alpha-Al2O3 (space group R-3c, no. 167), complex formed by Al-site Hf and an Al vacancy defect, most stable configuration of each charge state
functional: HSE06
remark: the supercell may bias an open shell's anisotropy; not checked against measurements
lowest principal value of the force dipole tensor at defect charge q = 0 (positive when it dilates the crystal): 13.3 eV
intermediate eigenvalue of the elastic dipole tensor in charge state 0 (positive for lattice expansion): 20.5 eV
P1 in the 0 charge state (elastic dipole principal values ordered P1 ≥ P2 ≥ P3, positive for dilatation of the crystal): 28.5 eV

a-InGaZnO (In:Ga:Zn = 1:4:1), O atom (bonded to 1 In, 1 Ga and 1 Zn; 3.18 Å from the defect) at an O vacancy (charge 0; the missing O was bonded to 1 In, 1 Ga and 1 Zn; nearest metals Ga at 1.5 Å, In at 1.6 Å, Zn at 2.2 Å, Ga at 3.3 Å and Ga at 3.6 Å)
functional: LAK on r2SCAN geometries
remark: such values missed their lab check; a learned potential made the glass
¹⁷O quadrupole coupling C_Q (eQV_zz/h): 5.52 MHz

α-quartz SiO2(0001) originally carrying 9.7 geminal silanols per square nanometre, with Cl in place of OH at 9.7 per square nanometre, recoil ejection of SiCl3 from the surface, one run with SiCl3 recoiling as a unit at an initial 15.58 eV along the outward normal, bound to the surface by 1 Si–O bond, its Si starting 1.94 Å below the uppermost atom, 1.44 nm² supercell at 0 K
functional: r2SCAN molecular dynamics
z(12.5 fs) − z(0) for SiCl3: 0.58 Å
z(24.04 fs) − z(0) for SiCl3: 1.07 Å
z(36.37 fs) − z(0) for SiCl3: 1.53 Å
z(52.99 fs) − z(0) for SiCl3: 2.04 Å
z(72.79 fs) − z(0) for SiCl3: 2.51 Å
z(111.79 fs) − z(0) for SiCl3: 3.00 Å

bixbyite In2O3 (space group Ia-3, no. 206), indium–oxygen divacancy, at the In site with 6 O neighbors (average distance 2.19 Å), spin moment 1 μB in the 0 charge state and 0 μB in the -1 charge state
functional: r2SCAN
remark: one charge is never the lowest (negative U); such energies were too low in their lab check
vertical photoionisation energy for electron release from charge state -1: 1.44 eV

Ti transport along the (10-12)/[1-210] symmetric tilt grain boundary in hexagonal close-packed Ru
functional: RPBE
remark: the same calculation in r2SCAN missed its lab check
Em of the substitutional Ti–Ru vacancy pair along [1-210]: 2.10 eV
Em of the substitutional Ti–Ru vacancy pair along [10-1-1]: 2.53 eV
migration energy of the Ti interstitial or interstitialcy along [1-210]: 0.70 eV

the gas-phase dissociation MoF5(hmds) → MoF4(hmds) + F, hmds: bis(trimethylsilyl)amido
functional: ωB97M-V//ωB97X-D3(BJ)
remark: not checked against measurements
dissociation energy at 0 K: 3.20 eV

a free-standing (110) film of 8 cation layers cut from monoclinic (P21/c) Hf0.5Zr0.5O2, Hf and Zr in alternate planes, with 3 HCl taken up on each face per 38 Å² cell
functional: r2SCAN+rVV10
remark: not checked against measurements; sensitive to the arrangement of H; the k-mesh can miss a band edge
electron affinity (EA) from the bulk conduction band minimum, higher-vacuum-level face: 4.57 eV
electron affinity χ of the lower-E_vac face, referenced to the bulk conduction band minimum: 4.43 eV

monoclinic Ga2O3, Ga-site Pt, charge -1, on the Ga site with 6 O at 1.94 to 2.07 Å, atom: O with 2 Ga at 1.79 to 1.86 Å, 2.7 Å from the defect
functional: PBEsol ΔSCF on r2SCAN geometries
remark: such values missed their lab check
O 1s core-level shift relative to the same site in the perfect crystal: -1.64 eV
O 1s binding energy minus its site-averaged value in the defect-free lattice: -1.86 eV

InGaZnO4 (space group P2/m, no. 10), complex formed by Zn-site Mg and O-site N, cation-ordered structure, O site coordinated by 2 Ga + 2 Zn (mean distance 2.03 Å), total magnetic moment 1 μB for q = 0 and 0 μB for q = -1
functional: HISS
remark: the pair isn't bound at some charges
ΔQ in the one-dimensional configuration coordinate diagram (0/-1): 3.17 amu^½ Å
largest shift in atomic position between the relaxed 0 and -1 charge states: 0.21 Å

amorphous In-Ga mixed oxide with a molar In-to-Ga ratio of 1:2, O atom (bonded to 1 In and 2 Ga; 3.71 Å from the defect) at an O vacancy holding one H (charge +1; as H on metal; the missing O was bonded to 1 In and 3 Ga; nearest metals Ga at 1.9 Å, Ga at 1.9 Å, Ga at 2.2 Å, In at 2.3 Å and Ga at 3.4 Å)
functional: r2SCAN
remark: such values missed their lab check; a learned potential made the glass
¹⁷O quadrupole coupling C_Q (eQV_zz/h): 5.06 MHz
quadrupolar asymmetry parameter ηQ: 0.71

antipolar orthorhombic (Pbca) ZrO2 with Al on 12.5% of the cation sites and compensating vacancies on 3.12% of the O sites, with the dopants filling adjacent cation planes in turn, normal to the polar phase's c axis, stress-free, Zr28Al4O62 cell
functional: r2SCAN
remark: not checked against measurements
shortest edge length of the pseudo-cubic unit cell: 5.016 Å
middle pseudocubic lattice parameter: 5.050 Å
longest cell edge in the pseudocubic setting: 5.225 Å

β-Si3N4(0001) surface terminated with 6.0 F and 6.0 NH per nm², etch step (*N)2(*NH)SiF + Cl(g) → (*N)2SiClF + *NH• (Cl• breaking the Si-N back bond (to *NH), from the Si side), 1.50 nm² slab cell
functional: HSE06-D3(BJ)//r2SCAN+rVV10
remark: this method missed its lab check on barriers; a higher saddle may lie on the way; a lower path may exist; any barrier to the etchant's arrival is left out; other bonds change too; semilocal DFT tends to lower or remove radicals' barriers; the saddle covers only a later part of the step; the saddle covers only part of the step; the saddle may be that of another motion
energy barrier for the back reaction: 0.50 eV